Computed values

1. interstitial O near the interface of amorphous HfO2 on amorphous InGaZn4O7, 3.1 Å into the amorphous InGaZn4O7 from interface 1, bonded to 1 Ga + 1 In + 2 Zn at charge 0, bonded to 1 Ga + 1 In + 2 Zn at charge -2: HSE06 (remark: one site in one model; the glass itself may hold the carrier; includes a wider rearrangement of the stack; this method missed its lab check) thermodynamic charge-state transition energy (0/-2) measured from the valence band top of amorphous InGaZn4O7 1.92 eV, EC − Et (0/-2, a-InGaZn4O7) 0.55 eV, thermodynamic charge-state transition energy (0/-2) measured from the valence band top of amorphous HfO2 1.62 eV, EC − Et (0/-2, a-HfO2) 3.93 eV
2. V_O with NH added, near the amorphous Al2O3/amorphous InGaZn4O7 interface, z = 0.1 Å into amorphous Al2O3, with z = 0 at interface 1: HSE06 (remark: one site in one model; the passivant doesn't stay bonded at the defect; includes a wider rearrangement of the stack; this method missed its lab check) thermodynamic charge-state transition energy (+2/0) measured from the valence band top of amorphous InGaZn4O7 1.51 eV